DFT results

compound  symmetry  case  method  remark  result
orthorhombic Ni<sub>6</sub>NbTa  Pmm2  +1.5% biaxial strain in the (100) plane  SevenNet-l3i5 (machine-learned potential)  -  E(ε) − E(0) 5.162 meV atom⁻¹; mean in-plane stress σ<sub>∥</sub> (positive = tensile) 4.339 GPa
BaSrTi2O6  Amm2  +4.5% biaxial strain in the (001) plane, other dimensions held  rigid-ion Morse (force field)  doubtful  E(ε) − E(0) 55.72 meV atom⁻¹; mean in-plane stress σ<sub>∥</sub> (positive = tensile) 14.29 GPa
monoclinic Sn<sub>3</sub>SiGe<sub>4</sub>  Cm  +1% biaxial strain in the (001) plane  r²SCAN  -  E(ε) − E(0) 1.813 meV atom⁻¹; mean in-plane stress σ<sub>∥</sub> (positive = tensile) 1.089 GPa
HfZr3O8  Amm2  -0.75% biaxial strain in the (001) plane  LDA  doubtful: it includes the strain energy of another functional's geometry  E(ε) − E(0) -9.546 meV atom⁻¹